Computed values

A C atom occupying a Sb lattice site in GaPt2Zr2Sb (I-42d, tetragonal) (at the chemical potential limit most favorable to the defect) was studied in r2SCAN with HSE06 band edges, where its defect formation energy at mid-gap equals 5.05 eV.
A Ta atom occupying a Mo lattice site in 2H-MoS2 (at the chemical potential limit most favorable to the defect) was studied in r2SCAN+rVV10 with HSE06 band edges (remark: The perfect crystal gains by a distortion that a defect or a carrier set off in another calculation, so it is probably unstable at 0 K, and these numbers are for the undistorted form), where its defect formation energy at mid-gap equals -0.38 eV.